We ran DFT (LDA) on the (11-20) surface of GaAlNP (P3m1) (8.9 Å film) (remark: doubtful: it includes the strain energy of another functional's geometry) and found that its surface energy is 0.57 J m⁻². When C14 Co$_2$Ta (10$\bar{1}$0) (4.1 Å film) is calculated with DFT-PBEsol, the surface energy is 3.13 J m⁻². As measured, Nb (Im-3m) has a mean surface energy of 2.1 J/m² (high temperature, near melting point). When the (110) surface of Nb (Im-3m) (14.0 Å film) is calculated with SevenNet-0 (machine-learned potential), the surface energy is 2.42 J m⁻². When InNbSi$_2$ (11$\bar{2}$0) (No. 160) (3.4 Å film) is calculated with PET-MAD-S 1.6 (machine-learned potential), the surface energy is 0.89 J m⁻².